Simulation summary

Q: What does rev-vdW-DF2 give for Zr substituting for one Mo atom 0.7 Å beneath the stepped Mo(321) surface?
A: The height h of Zr above the top atoms of the bare surface is -0.40 angstrom, the off-centre displacement of the zirconium atom is 0.35 angstrom, the shortest Zr–Mo distance is 2.78 angstrom, the q_Bader(Zr) is 0.98 e and the largest shift in a host atom's position is 0.14 angstrom.

Task: estimate the rev-vdW-DF2 result for a single Zr-for-Al substitution in the surface plane of NiAl(110) with mixed Al/Ni termination.
Answer: height h of Zr above the top atoms of the bare surface 0.25 angstrom, off-centre displacement of the zirconium atom 0.25 angstrom, shortest Zr–Ni distance 2.60 angstrom, shortest Zr–Al distance 2.95 angstrom, q_Bader(Zr) 1.31 e and largest shift in a host atom's position 0.11 angstrom